Simulation summary

With HSE06-D3(BJ)//r2SCAN+rVV10, we obtain for the reaction [C2H3O2]* + Mo(PhEt)2 → [C2H3O2]Mo(PhEt)* + PhEt (Mo(PhEt)2 = bis(ethylbenzene)molybdenum) at a full inhibitor layer of acetic acid (bound by AcOH + OH* → C2H3O2* + H2O; 3.4 per nm²) on a-SiO₂ with an OH site density of 4.1 sites/nm² (surface cell area 1.45 nm²) (remark: not checked against measurements; from a constrained structure, not a true saddle; one patch of a glass that a learned potential made; the slab has a lower form) a transition-state energy (relative to the separated reactants) of 1.50 eV and an activation barrier (from the adsorbed state) of 2.24 eV.
Calculations on the gas-phase dissociative electron attachment e⁻ + Hf(OMe)4(NCMe) → Hf(OMe)4⁻ + MeCN (NCMe: acetonitrile) with ωB97M-V//ωB97X-D3(BJ) (remark: not checked against measurements) yield a thermochemical threshold energy at 0 K of 1.08 eV.
With optB88-vdW//rev-vdW-DF2, we obtain for the elementary step N₂H₄* → NH₂NH* + H* on NH-covered Ir(111) with 7.8 preadsorbed NH per nm² (supercell area of 1.03 nm²) (remark: the same calculation in rev-vdW-DF2 missed its lab check on clean surfaces' barriers; the layer rearranges into a higher form than its reference, and a lower one may exist) an activation barrier from the adsorbed reactant of 0.92 eV and a reverse activation barrier from the separately adsorbed products of 0.89 eV.
Calculations on the reaction CHNH2* → CNH2* + H* on Si/Ti-terminated Ti5Si3(0001) with optB88-vdW//rev-vdW-DF2 (remark: the same calculation in rev-vdW-DF2 missed its lab check; the program warned about an electronic state) yield an activation barrier from the adsorbed reactant of 0.78 eV.